DFT results

According to transition-state theory on r²SCAN+rVV10, butanethiol adsorbed on amorphous SiO2 surface with an OH density of 4.1 nm⁻² (slab cell with a surface area of 1.45 nm²) (remark: not checked against measurements; one patch of a glass that a learned potential made; the slab has a lower form) has a Arrhenius activation energy of molecular desorption (250 °C) of 0.82 eV, a log10 of the prefactor of molecular desorption in s⁻¹ (250 °C) of 17.4, a log10 of the rate constant of molecular desorption in s⁻¹ (150 °C) of 7.6, a log10 of the rate constant of molecular desorption in s⁻¹ (250 °C) of 9.5, a log10 of the rate constant of molecular desorption in s⁻¹ (350 °C) of 10.8 and a log10 of the rate constant of molecular desorption in s⁻¹ (450 °C) of 11.7. At the HISS + one-dimensional multiphonon theory with HSE06 coupling level, a nearest-neighbor H_i–Li_Zn pair in InGaZnO4 (P2/m) (cation-ordered cell, M = 1 μB at charge +1, M = 0 μB at charge 0) (remark: from an extrapolated curve; such values missed their lab check badly, and real capture can be far faster) shows a direct multiphonon capture cross-section at 300 K (hole capture at charge 0) of 1.5e-15 cm².